DFT results

YScF6 (Fm-3m), electrons | r²SCAN+SOC | Seebeck coefficient at 300 K (doping 1e+18 per cm³): -765 μV/K | Seebeck coefficient at 300 K (doping 1e+19 per cm³): -567 μV/K | Seebeck coefficient at 300 K (doping 1e+20 per cm³): -370 μV/K | Seebeck coefficient at 300 K (doping 1e+21 per cm³): -178 μV/K
orthorhombic KMoO2(PO4) (No. 70) | r²SCAN | volume: 15 Å³/atom